Computed values

Calculations on the reaction cyclo[CCCHCHCHCH]* → CHCHCHCHCC* on Si-terminated tetragonal WSi2(112) with harmonic transition-state theory on r2SCAN+rVV10//rev-vdW-DF2 (remark: the same calculation in rev-vdW-DF2 missed its lab check on barriers; the surface itself rearranges) yield a lg(k_fwd/s⁻¹) at 200 °C of -4.1, a lg(k_fwd/s⁻¹) at 300 °C of -1.1, a lg(k_fwd/s⁻¹) at 400 °C of 0.9 and a log10 kb(300 °C) in s⁻¹, backward reaction of 4.6.